Simulation summary

We ran HSE06 on interstitial N in trigonal Te (space group P3₁21, trigonal) (remark: a lower state may be missing; this method missed its lab check) and found that its most positive stable charge is 0.00 e and its minimum stable charge q_min is -1 e. When interstitial O in α-Si₃N₄ is calculated with HSE06 (remark: a lower state may be missing; this method missed its lab check), the most positive stable charge is 1 e and the minimum stable charge q_min is -2 e. When Pb substituting for B in h-BN (space group P6₃/mmc, hexagonal) is calculated with HSE06 (remark: this method missed its lab check), the most positive stable charge is 1 e and the minimum stable charge q_min is -1 e. We ran DD-RSH-CAM on Ti on Si's site in HfSiO4 (space group I41/amd) (remark: the carriers may be the host's own; a charge may not be stable; this method missed its lab check) and found that its most positive stable charge is 2 e and its minimum stable charge q_min is -2 e. When interstitial H in rhombohedral MoS₂ is calculated with HSE06 (remark: a lower state may be missing; not checked against measurements), the most positive stable charge is 1 e and the minimum stable charge q_min is -1 e. We ran HSE06 on interstitial Pt in wurtzite AlN (space group P63mc) (remark: a lower state may be missing; a further charge may be stable; this method missed its lab check) and found that its most positive stable charge is 4 e and its minimum stable charge q_min is -2 e. When Sn substituting for Mg in MgO is calculated with DD-RSH-CAM (remark: a further charge may be stable), the most positive stable charge is 2 e and the minimum stable charge q_min is 0.00 e. We ran DD-RSH-CAM on vanadium substituting for In in rhombohedral GaInZnO₄ (space group R3m, rhombohedral) (remark: this method missed its lab check) and found that its most positive stable charge is 2 e and its minimum stable charge q_min is 0.00 e. When a single Bi atom adsorbed on suspended single-layer black phosphorus is calculated with HSE06 (remark: a charge is only barely stable), the stable charge state, max. is 1 e and the most negative thermodynamically stable charge is -1 e. We ran r2SCAN with HSE06 band edges on Y substituting for Be in wurtzite BeO (space group P6₃mc, hexagonal) (remark: the carriers may be the host's own; this method missed its lab check) and found that its most positive stable charge is 1 e. When Ta substituting for In in bixbyite In₂O₃ (substitutional on Wyckoff letter d (multiplicity 24), surrounded by 6 oxygen atoms averaging 2.19 Å away) is calculated with DD-RSH-CAM (remark: a further charge may be stable), the most positive stable charge is 2 e and the minimum stable charge q_min is 0.00 e. When Na substituting for Al in AlAs is calculated with HSE06, the most positive stable charge is 1 e and the minimum stable charge q_min is -2 e. We ran r2SCAN with HSE06 band edges on interstitial Si in WO3 (space group P21/c) (remark: a further charge may be stable; a lower state may be missing) and found that its most positive stable charge is 4 e and its minimum stable charge q_min is 0.00 e. We ran r2SCAN with HSE06 band edges on I on Si's site in diamond cubic Si (space group Fd-3m) and found that its most positive stable charge is 2 e and its minimum stable charge q_min is 0.00 e. When Pt substituting for In in InAs is calculated with DD-RSH-CAM (remark: this method missed its lab check), the most positive stable charge is 1 e and the minimum stable charge q_min is 0.00 e. We ran DD-RSH-CAM on Sc substituting for Si in orthorhombic Si₂ON₂ (space group Cmc2₁, orthorhombic) (remark: a lower state may be missing; a further charge may be stable; this method missed its lab check) and found that its most positive stable charge is 1 e and its minimum stable charge q_min is -3 e. When interstitial Ti in 3R-InSe is calculated with r2SCAN+rVV10 with HSE06 band edges (remark: a lower state may be missing; a further charge may be stable), the most positive stable charge is 2 e and the minimum stable charge q_min is 0.00 e. We ran r2SCAN with HSE06 band edges on P substituting for Ba in tetragonal TiBaO₃ (remark: the perfect host is probably unstable at 0 K; a further charge may be stable) and found that its most positive stable charge is 3 e and its minimum stable charge q_min is 1 e. We ran HSE06 on Ga substituting for Mg in sellaite (MgF₂) (remark: this method missed its lab check) and found that its most positive stable charge is 1 e and its minimum stable charge q_min is -1 e. When Mo substituting for Al in monoclinic ordered In₀.₁₂₅Al₀.₈₇₅N (space group Cm, monoclinic) (atomically ordered alloy, substitution at the 4b Wyckoff site, 4 neighbouring N atoms, average site–N distance 1.90 Å) is calculated with r2SCAN with HSE06 band edges, the most positive stable charge is 3 e and the minimum stable charge q_min is 0.00 e. When Ga substituting for Zn in inverse spinel SnZn₂O₄ (space group P4₁22, tetragonal) (site 4a, first coordination shell 6 × O, average site–O distance 2.13 Å) is calculated with HSE06 (remark: a further charge may be stable; this method missed its lab check), the most positive stable charge is 1 e and the minimum stable charge q_min is 0.00 e. We ran DD-RSH-CAM on interstitial C in α-AlF3 (space group R-3c) (remark: a lower state may be missing; the guest may have taken a host atom's site; a further charge may be stable; this method missed its lab check) and found that its most positive stable charge is 4 e. We ran HSE06 on interstitial Mo in monoclinic As2Se3 (space group P21/c) (remark: a lower state may be missing; a further charge may be stable; this method missed its lab check) and found that its most positive stable charge is 3 e and its minimum stable charge q_min is -2 e. When W substituting for Cd in hexagonal CdS is calculated with HSE06 (remark: a charge may not be stable; a further charge may be stable), the most positive stable charge is 3 e.